With HISS+SOC, we obtain for Cd3ZnS2Te2 (R3m) a calculated E_gap of 0.97 eV.